Computed values

trigonal Sr2TeI2 (P-3m1), +2% biaxial strain parallel to (0001) by r²SCAN+D3(BJ) => energy relative to the unstrained cell 3.753 meV/atom, mean in-plane stress, positive in tension 0.698 GPa
Ag8CuNi (Cmmm), +3% biaxial strain in the (001) plane by PET-OMAD-S (machine-learned potential) => energy relative to the unstrained cell 7.923 meV/atom, mean in-plane stress, positive in tension 2.425 GPa
chalcopyrite ZnSnAs2 (I-42d), +1% biaxial strain in the (001) plane by r²SCAN => energy relative to the unstrained cell 1.446 meV/atom, mean in-plane stress, positive in tension 0.913 GPa
monoclinic Sn2TaNbO7 (Cm), +1% uniaxial strain parallel to [001] by r²SCAN => energy relative to the unstrained cell 0.333 meV/atom, uniaxial stress, positive in tension 0.763 GPa
rhombohedral InAl3As2Sb2 (R3m), -1.5% biaxial strain parallel to (0001) by r²SCAN+SOC => energy relative to the unstrained cell 5.186 meV/atom, mean in-plane stress, positive in tension -2.057 GPa
O3-sodium cobalt oxide (R-3m), +2% biaxial strain parallel to (0001) by GGA-PBEsol => energy relative to the unstrained cell 8.211 meV/atom
cubic aluminum monophosphide, (111) plane strained biaxially by -2.4%, remaining dimensions unchanged by SevenNet-l3i5 (machine-learned potential) => energy relative to the unstrained cell 16.71 meV/atom, mean in-plane stress, positive in tension -5.643 GPa
tetragonal In2Al2PAs3 (P-4m2), -1% biaxial strain parallel to (110) by PET-MAD-S 1.6+D3(BJ) (machine-learned potential) => energy relative to the unstrained cell 1.347 meV/atom, mean in-plane stress, positive in tension -0.909 GPa